Simulation summary

1. Cr adatom on Rh(111): RPBE (remark: the same calculation in r2SCAN+rVV10 missed its lab check on barriers; functionals disagree on its spin) hopping diffusion barrier in the easiest direction 0.115 eV
2. gaseous MnMe(CO)3, name: tricarbonyl(methyl)manganese: binary-encounter-Bethe (BEB) theory on G0W0 levels//ωB97X-D3(BJ) (remark: not checked against measurements; a ground state's spin is unsure) electron-impact ionization rate coefficient (Maxwellian electrons, kT = 2 eV) 4.8e-16 m³/s, electron-impact ionization rate coefficient (Maxwellian electrons, kT = 3 eV) 3.2e-15 m³/s, electron-impact ionization rate coefficient (Maxwellian electrons, kT = 5 eV) 1.9e-14 m³/s, electron-impact ionization rate coefficient (Maxwellian electrons, kT = 10 eV) 1e-13 m³/s
3. self-supported h-BN sheet one atomic layer thick, recoil ejection of N from the surface, 20.66 eV primary knock-on atom N in the topmost position, 3 N–B bonds to the slab, directed along the normal toward vacuum, 4.06 nm² cell, 0 K, one simulation: r²SCAN molecular dynamics rise of the N (at 3.23 fs) 0.54 Å, rise of the N (at 6.7 fs) 1.07 Å, rise of the N (at 10.05 fs) 1.52 Å, rise of the N (at 15.08 fs) 2.04 Å, rise of the N (at 21.88 fs) 2.57 Å, rise of the N (at 29.51 fs) 3.01 Å
4. H-terminated Si(110) (one H per surface Si atom), etch step I2(g) → I (on the site's neighbour I) + I (on the site's neighbour Si), with the surface's Si-Si (the named bond) parted (the first reaction of I2 near the Si-Si chain bond of (*Si)(*SiH)SiI2; once the site has reacted with 1 HI), 1.25 nm² supercell: rev-vdW-DF2//r²SCAN+rVV10 (remark: not checked against measurements) adsorption energy before reaction (negative if bound) -0.69 eV, reaction energy (from the separated reactants to the product) -0.12 eV
5. amorphous gallium zinc oxide with an atomic Ga:Zn ratio of 5:1, O atom (bonded to 2 Ga and 1 Zn at 1.84 to 1.97 Å), defect-free, melt-quenched sample 5: HSE06 on r²SCAN geometries (remark: such values missed their lab check; a learned potential made the glass) quadrupole coupling C_Q of ¹⁷O 5.73 MHz
6. a-InGaZnO₄ obtained at a quenching rate of 3 K ps⁻¹, O atom (bonded to 2 In and 1 Zn; 1.54 Å from the defect) at interstitial H (charge -1; as a hydroxyl; nearest metals Ga at 2.3 Å, Zn at 2.4 Å, Zn at 2.5 Å, Zn at 2.6 Å and In at 2.6 Å): HSE06 on r²SCAN geometries (remark: such values missed their lab check; a learned potential made the glass; it may ionize in a larger cell; metals trap two of the electrons, and in HSE06 such forms are almost never as stable as charge +1) quadrupole coupling C_Q of ¹⁷O 3.64 MHz
7. OH-terminated α-cristobalite SiO₂(101) with 4.9 OH nm⁻² as single silanols, reaction O-SiH2(NHtBu)* + N2O → O-SiH(NHtBu)(OH)* + N2 (oxidant's insertion; following O-H* + SiH2(NHtBu)2 → O-SiH2(NHtBu)* + tBuNH2; the grafted Si is bonded to one O of the surface), 1.63 nm² surface cell: HSE06-D3(BJ)//r²SCAN+rVV10 with a CCSD(T) cluster correction (remark: not checked against measurements; a lower path may exist) activation barrier (from the adsorbed state) 2.17 eV, transition-state energy (relative to the separated reactants) 1.88 eV, reverse barrier (from the adsorbed products) 6.83 eV, overall barrier (largest rise from any state to a later one, desorption included) 2.17 eV
8. one Cd atom on free-standing monolayer 1H-WSe2 with two neighbouring empty Se columns: r²SCAN+rVV10 (remark: not checked against measurements) barrier to pass through the sheet from where it lands 1.15 eV, barrier to pass through the sheet from its deepest site 1.32 eV
9. amorphous In2O3, one He atom, at one cell's bottleneck, in a ring of 4 In and 4 O atoms, centred 1.41 Å from the nearest atom of the undisturbed glass, closest contact He to In 2.17 Å: r²SCAN+rVV10 (remark: not checked against measurements; a learned potential made the glass; bonds of the glass change) barrier to permeation (highest point of the easiest path through the glass, relative to the free gas) 1.39 eV, barrier to diffusion (highest point of the easiest path through the glass, relative to the lowest site) 1.20 eV, zero-point correction to the barrier to permeation 0.07 eV
10. H₂O₂/F⁻ oxidation of the Si-Si bond in the silicon cluster model SiH₂(OH)-SiH₃, in water, multi-step oxidation pathway, 3 extra explicit waters, 1 mol L⁻¹ pre-associated etchant: ωB97M-V/SMD//B3LYP-D4 (remark: this method missed its lab check; the vibrations don't confirm a saddle) electronic energy of the first transition state relative to the separated reactants (Si-O forms and H transfer) 12.3 kJ/mol
11. bare Pt(111) substrate, ordered monolayer of the thiol C2H6S (R-SH → RS* + ½ H2, R = ethyl), areal density 3.75 nm⁻², 1-molecule supercell: BEEF-vdW on rev-vdW-DF2 geometries (remark: not checked against measurements) reaction energy per molecule (from the uncoated surface and the gas, negative if favourable) -1.15 eV, work function of the uncoated surface 5.91 eV
12. diamond-cubic germanium (space group Fd-3m, no. 227), silicon–lithium complex (Si_Ge–Liᵢ), at the experimental lattice constants, +1 charge state, C_2v symmetry: r2SCAN mean distance from Li to 4 Ge neighbours (for the defect's Li, 64-site cell, one k-point) 2.527 Å, mean distance from Si to 4 Ge neighbours (for the defect's Si, 64-site cell, one k-point) 2.426 Å, net spin moment 0 μB